orthorhombic ordered In0.5Ga0.5Se in Pmm2, sheet, 1-layer by HSE06+D3 → CBM depth below vacuum 3.9 eV
tetragonal ordered W0.5Mo0.5 (100) surface in P4/nmm, 4.4 Å thick by N12 → calculated band-gap energy 0.0 eV
Pt5S4Se6 in P3m1, neutral Li interstitial, 60-atom cell by r2SCAN+D3(BJ) → largest host-atom relaxation distance 0.228 Å
monoclinic rubidium yttrium scandium selenide (Rb2YScSe4) in P2/m, Hf_Sc, substitution level 1/4 by AK13 (remark: doubtful) → cell spin magnetic moment 1 μB
Au2Cu intermetallic, (001) film, about 11 Å thick, with silver in place of the outermost gold by GGA-PBEsol (remark: doubtful) → density of electronic states g(E) within roughly 0.2 eV on either side of the Fermi level 0.291 states/eV per atom
triclinic SrAg3Ga2 intermetallic in P-1, C_i⁰, 24-site supercell by GGA-PBEsol → largest host-atom relaxation distance 0.639 Å
orthorhombic TaPd6Cu5 intermetallic in Cmmm by GGA-PBEsol (remark: without LO-TO splitting) → highest-frequency Γ mode without LO–TO splitting 232 1/cm
trigonal NiCu2Zn3 intermetallic in P-3m1, Cu_Zn⁰ (next to 7 Cu and 1 Ni), 36-atom supercell, referenced to the pure elements by r2SCAN+rVV10 (remark: doubtful) → formation energy 0.3 eV
tetragonal vanadium telluride (VTe4) in P4/nbm, sheet, 2-layer by DFT-LDA → electron work function 5.2 eV
monoclinic Ir2Co2NiAl5 intermetallic in P2/m, (110) slab, 10.6 Å thick by BEEF-vdW → density of electronic states g(E) within roughly 0.2 eV on either side of the Fermi level 0.545 states/eV per atom
monoclinic Al2In6N4AsP3 in Cm by GGA-PBEsol → formation energy per atom -0.1 eV/atom
tetragonal In2SbSe (110) surface in P4/mmm, 11.9 Å thick by DFT-LDA → electron work function 4.6 eV
C3N2H4I in C2/m by r2SCAN+D4 → me* 1.83 m_0
monoclinic calcium hafnium zirconium arsenide (Ca3Hf2ZrAs6) in C2/m, V_Ca⁰ (site 1 of 2), 36-atom supercell, referenced to the pure elements by MS-PBEl (remark: doubtful: it includes the strain energy of another functional's geometry) → formation energy 3.9 eV
tetragonal magnesium cobalt phosphide (MgCo2P2) in I4/mmm by r2SCAN+rVV10 → density of electronic states g(E) within roughly 0.4 eV on either side of the Fermi level 0.518 states/eV per atom
rhombohedral gallium phosphide (GaP) in R-3m, V_P⁰, 28-site supercell by MS2 → calculated largest energy gap near the Fermi level 0.827 eV, calculated occupied-unoccupied gap 0.000 eV [experiment: undoped GaP (zinc blende, F-43m): band gap 2.26 eV (indirect)]
chalcopyrite CuBS2, Ge_Cu, substitution level 1/8 by r2SCAN+rVV10 → substitution energy E_sub 4.3 eV
orthorhombic niobium vanadium molybdenum silicide (Nb3VMo2Si4) in Amm2 by vdW-DF (remark: doubtful: it includes the strain energy of another functional's geometry) → enthalpy of mixing ΔH_mix from the P4/mbm end members Nb2MoSi2 and V2MoSi2 9.509 meV/atom
copper indium sulfide (CuInS2), (010) film, approximately 8 Å thick, indexed in the ordered unit cell, with Te on the outermost S sites by HISS → calculated band-gap energy 2.3 eV
TiTaAl intermetallic, (10-10) film, about 8 Å thick, with gallium in place of the outermost aluminum by mBEEF → calculated band-gap energy 0.0 eV
Mg4SnSiO8 in P3m1, neutral O vacancy (site 4 of 4), 42-atom cell by HSE → calculated largest energy gap near the Fermi level 3.410 eV, calculated occupied-unoccupied gap 3.410 eV
orthorhombic CaMg4Ir intermetallic in Pmma, Ca_Ir⁰, 24-site supercell by GGA-PBEsol → density of electronic states g(E) within roughly 0.4 eV on either side of the Fermi level 0.579 states/eV per atom
monoclinic Ta4W3 intermetallic in Cm by EAM (force field) → G_Hill 97.58 GPa, modulus of elasticity (Hill average) 257.0 GPa, Hill-averaged Poisson ratio 0.317, longitudinal acoustic velocity (polycrystalline average) 4.516 km/s, aggregate shear-wave velocity VS 2.339 km/s, θD^el 303.4 K
PtCu2, (001) film, about 11 Å thick, with Ag for the outermost Cu by GGA-PBEsol → electron work function 5.2 eV
YAgW2O8 in C2/m, neutral W vacancy (4-fold site), 24-atom cell by optPBE-vdW → cell spin magnetic moment 2 μB, max. atomic spin moment ms 0.952 μB
tetragonal rubidium sodium selenide (RbNaSe) in P4/nmm, (100) slab, 9.6 Å thick by PBEsol+D3(BJ) (remark: doubtful: it includes the strain energy of another functional's geometry) → E_surf 0.5 J/m^2
CoAl5 in P-3m1, (11-20) surface, 8.4 Å film by HISS (remark: doubtful) → electron work function 3.9 eV
HfNH in F-43m, (110) surface, 8.7 Å film by TASK → CBM depth below vacuum 1.7 eV
tetragonal barium rhodium palladium antimonide (BaRhPdSb2) in P4/nmm, (100) slab, 9.4 Å thick by optB86b-vdW → electron work function 3.9 eV
tetragonal VSiTe in P4/nmm by r2SCAN+D3(BJ) → formation energy per atom -0.4 eV/atom
NiCu5In2 in P4/mmm, neutral O interstitial, 32-atom cell by GGA-PBEsol → density of electronic states g(E) within roughly 0.4 eV on either side of the Fermi level 0.370 states/eV per atom
tetragonal cesium cadmium tin telluride (Cs2CdSnTe4) in I-42m by HSE → mean atomic volume 41 Å³/atom